Computed values

r²SCAN+SOC gives Ca1 Co4 P4 Y1 in No. 123 a magnetocrystalline anisotropy K of -0.24 MJ/m³ and a magnetocrystalline anisotropy (MCA) of -0.053 meV per magnetic atom.
r²SCAN+rVV10 with HSE06 band edges predicts that a substitutional Mn impurity at the Sn site in As1 Sb1 Sn1 Zn1 in No. 9 (in the growth regime where the defect forms most readily) (remark: further charges may be stable) has an E_form at the VBM (q = -1) of 1.19 eV.
r²SCAN with HSE06 band edges gives a substitutional Mo impurity at the Sb site in F1 O2 Sb1 in No. 9 (chemical potential limit: equilibrium with host decomposition phases) (remark: further charges may be stable) an E_form at the VBM (q = 0) of 0.27 eV.
r²SCAN+rVV10 predicts that W(110) in contact with LaScO₃(010) (orthorhombic perovskite structure) has an interfacial spacing d of 1.63 angstrom.